Simulation summary

FeCu2Al4 (No. 166), R-3m ordering, 100% unlike pairs
functional: DFT (r2SCAN)
remark: doubtful: the average over energy may be far from the value at the Fermi level itself, and can even change the other way
density of states within about 0.4 eV of the Fermi level: 0.344 states/eV per atom

Hf2O3 (No. 12)
functional: HSE12
volume: 12.9 Å³/atom

ordered Ta1.25Nb0.75MnIn (No. 107), pressure: 7.5 GPa
functional: DFT (r2SCAN)
volume: 16.3 Å³/atom

H6MnO3F3 (No. 160)
functional: DFT (r2SCAN)
density of states within about 0.4 eV of the Fermi level: 0.177 states/eV per atom
spin polarisation near the Fermi level: 100 %
largest spin moment on one atom: 3.776 μB

LaPt2Ga2 (No. 129)
functional: DFT (r2SCAN)
volume: 19.5 Å³/atom

VMn2 (No. 227)
functional: DFT-PBEsol
energy of formation: -0.13 eV/atom

AuCoO2 (P63/mmc)
functional: MS-PBEl
calculated band gap: 0.45 eV

Zr3Ga3Al2 (No. 47), (100) in-plane biaxial strain of +1.5%, no out-of-plane cell relaxation
functional: PET-OMat-S (machine-learned potential)
energy relative to the unstrained cell: 5.891 meV/atom
mean in-plane stress, positive in tension: 3.233 GPa

Na5CoSeO2 (No. 123)
functional: MACE-MPA-0 (machine-learned potential)
shear modulus (Hill average): 18.80 GPa
Young's modulus (Hill average): 47.55 GPa
elastic constant C11: 65.20 GPa
elastic constant C12: 7.86 GPa
elastic constant C13: 20.61 GPa
elastic constant C33: 79.78 GPa

LaYNi4Ga2 (P-6m2)
functional: WC
density of states within about 0.2 eV of the Fermi level: 0.613 states/eV per atom

B2 PdAl, ε_biax = +1.6% in the (001) plane
functional: DFT-PBEsol
remark: doubtful: the k-mesh, or the interpolation on it, may be too coarse
volume: 14.2 Å³/atom

Mo2FeGaN (P4/mmm), on the lattice of Cr2FeGaN
functional: DFT (r2SCAN)
remark: doubtful: a control may not isolate what it is meant to, or may not be quite as described
bulk modulus: 276 GPa